* a 4-atom Ag cluster on Ru(0001), with a quarter layer of O in hcp hollows (2×2), lowest flat-lying form: r2SCAN+rVV10 (remark: the slab's magnetism may be an artefact) shortest Ag-Ag distance in the cluster 2.77 angstrom, distance to the nearest surface Ru atom 2.75 angstrom, Q_Bader of the cluster 0.36 e, total Hirshfeld spin moment of the cluster 0.0 μB, metal–support adhesion energy of the whole cluster, with the free cluster held in its adsorbed shape (positive if bound) 6.53 eV
* Ag4 cluster adsorbed on the clean (-111) surface of monoclinic HfO2, lowest heaped or upright form: r2SCAN+rVV10 shortest Ag-Ag distance in the cluster 2.57 angstrom, distance to the nearest surface O atom 2.19 angstrom, Q_Bader of the cluster 0.08 e, total Hirshfeld spin moment of the cluster 0.0 μB, metal–support adhesion energy of the whole cluster, with the free cluster held in its adsorbed shape (positive if bound) 2.95 eV
* Ag_2 supported on single-layer h-BN, lowest heaped or upright form: r2SCAN+rVV10 shortest Ag-Ag distance in the cluster 2.52 angstrom, distance to the nearest surface N atom 2.44 angstrom, Q_Bader of the cluster -0.04 e, total Hirshfeld spin moment of the cluster 0.0 μB, metal–support adhesion energy of the whole cluster, with the free cluster held in its adsorbed shape (positive if bound) 0.59 eV
* adsorbed Ag cluster of size n = 6 on Ti(0001), lowest heaped or upright form: DFT (PBEsol) (remark: the program warned about an electronic state; the slab's magnetism may be an artefact) shortest Ag-Ag distance in the cluster 2.76 angstrom, distance to the nearest surface Ti atom 2.66 angstrom, total Hirshfeld spin moment of the cluster 0.0 μB, metal–support adhesion energy of the whole cluster, with the free cluster held in its adsorbed shape (positive if bound) 10.61 eV